Computed values

Formula  Method  Si-I distance in the transition state (breaking bond) [Å]  Magnitude of the transition state's imaginary frequency (rigid slab) [cm-1]  Net Bader charge on the adsorbate in the transition state [e]  Zero-point correction to the forward barrier [eV]
surface reaction SiCl$_{3}$I_ads → SiCl$_{3}$_ads + I_ads on tetragonal MoSi$_{2}$(110) terminated by both Mo and Si atoms  rev-vdW-DF2  2.90  32  -0.96  -0.01